Compound & Symmetry & System & Method & Remark & Electron affinity [eV] \\
\hline
Pb5S2SeTe2 & Imm2 & (010) surface plane, film thickness 12.4 Å & HSEsol & - & 3.29 \\
Sn2Te5 & C2/m & (100) surface plane, film thickness 11.7 Å & DFT (PBEsol) & - & 3.99 \\
Al2As3Ga & Cmc21 & (110) surface plane, film thickness 12.0 Å & DFT (PBEsol) & - & 3.93 \\
IrSbS & Pca21 & (010) surface, 6.0 Å film & HSE06 hybrid DFT & - & 4.35 \\
BrRhTe & - & O at the Br position in a sheet, substituted fraction x = 1/12 & r²SCAN+D3(BJ) & - & 4.89 \\
NaLi2Sb & Fm-3m & (110) surface, 16.7 Å film & HISS+SOC & - & 2.56 \\
GeLi2RaSe4 & I-42m & (100) surface plane, film thickness 7.0 Å & HSE06 hybrid DFT & - & 3.29 \\
potassium monophosphide & P212121 & (100) surface plane, film thickness 12.0 Å & HISS & - & 2.50 \\
Hf2SSe3 & - & sheet & HSE06 hybrid DFT & - & 4.81 \\
AgBO4Zn2 & I-42m & (100) surface plane, film thickness 4.7 Å & HSE03 & - & 4.74 \\
orthorhombic silver aluminate & - & (100) surface plane, film thickness 13.4 Å & HISS+SOC & - & 3.91 \\
Pb3SSe2 & P21/m & (010) surface plane, film thickness 8.5 Å & r2SCAN meta-GGA & - & 3.27 \\
MgRb2Se4Zn2 & C2/m & (010) surface plane, film thickness 8.0 Å & HISS & - & 2.67 \\
AsCsPb & R3m & (010) surface plane, film thickness 19.6 Å & r²SCAN+rVV10 & - & 2.40 \\
AgS2Y & P-421m & (001) surface plane, film thickness 16.3 Å & optB86b-vdW & - & 3.78 \\
Sr2Pb & Pnma & (001) surface, 20.2 Å film & HSE06 hybrid DFT & - & 2.51 \\
indium(III) sulfide & P21/m & (100) surface plane, film thickness 12.4 Å & WC & - & 5.73 \\
Sr2LuBiO6 & P21/c & (010) surface, 11.9 Å film & optB88-vdW & - & 4.51 \\
CaF2-type uranium dinitride & - & (111) surface plane, film thickness 15.1 Å & rSCAN & - & 4.74 \\
Ba2SrSeO6 & Fm-3m & (110) surface, 8.8 Å film & r²SCAN+SOC & - & 2.70 \\
B4CO4 & I-4 & (110) surface plane, film thickness 4.0 Å & r²SCAN+D4 & - & 3.60 \\
HgK2Te2 & C2/m & (010) surface plane, film thickness 7.0 Å & HSE06 hybrid DFT & - & 2.63 \\
K3H2F & Immm & (100) surface, 9.7 Å film & DFT (PBEsol) & - & 0.75 \\
lanthanum tantalate & I41/a & (101) surface plane, film thickness 9.7 Å & DFT (PBEsol) & - & 1.16 \\
silicon monotelluride & C2 & ultrathin sheet, 1 ML & vdW-DF-cx & - & 3.71 \\
Ag2HgI2S & Cmc21 & (100) surface plane, film thickness 20.3 Å & r2SCAN meta-GGA & - & 4.29 \\
MgPbSSe & P-6m2 & (11-20) surface, 10.0 Å film & HISS & - & 3.85 \\
AgCuF6 & R-3 & (11-20) surface plane, film thickness 5.2 Å & r2SCAN meta-GGA & - & 8.72 \\
calcium thiosilicate & Fddd & (001) surface plane, film thickness 11.2 Å & N12 & - & 3.07 \\
titanium dichloride & - & Zr at the Ti position in a sheet, substituted fraction x = 1/12 & HSE06 hybrid DFT & - & 3.01 \\
ZrSnS4 & - & neutral Zr vacancy in a sheet, 36-atom cell & DFT-LDA & doubtful & 5.37 \\
Ag2BaSe2SiTe2 & C2 & (100) surface plane, film thickness 3.7 Å & HSE06 hybrid DFT & - & 3.28 \\